Computed values

According to r2SCAN+rVV10, YbTe (Fm3̄m, No. 225) has a polycrystalline shear modulus G of 32.9 GPa, an isotropic Young's modulus of 79.3 GPa, an orientation-averaged Poisson's ratio of 0.206, a single-crystal elastic constant C11 of 121 GPa, a single-crystal elastic constant C12 of 6.8 GPa and a single-crystal elastic constant C13 of 6.8 GPa.
According to BLYP, antifluorite Li₂O has an a-axis length of 4.639 Å. Experiment gives it a = 4.619 Å (antifluorite).